crystal	space group	system	method	result
ZrMo2TiSi4	Pmm2	-	PBEsol	average DOS within approximately ±0.2 eV of the Fermi level 0.505 states/eV per atom
I2O5	P2_1/c, #14	-1.5% (010) biaxial strain	MACE-MPA-0 (machine-learned potential)	cell volume per atom 16.4 Å3/atom
La2LuAl3O9	Cmmm, #65	at p = 6 GPa	r2SCAN	length of lattice vector a 5.253 Å; unit-cell parameter b 15.73 Å; length of lattice vector c 3.708 Å; density 7.345 g/cm^3; mean nearest-neighbor separation 1.998 Å
Ruddlesden-Popper Eu3Ti2O7	-	-	PBE+U	ΔEf -3.47 eV/atom